Computed values

Task: estimate the r2SCAN+rVV10 result for Cmcm InVO4(010) on P-3m1 AgScSe2(10-10).
Answer: ideal work of separation 1.16 J/m^2, smallest cross-interface atomic separation 2.02 Å and interfacial dipole 1.54 eV

Q: What does r2SCAN+rVV10 give for zinc-blende ZnTe(110) deposited on cubic PbSe(110)?
A: The ideal work of separation is 0.787 J/m^2, the smallest cross-interface atomic separation is 2.46 Å and the interfacial dipole is 0.622 eV.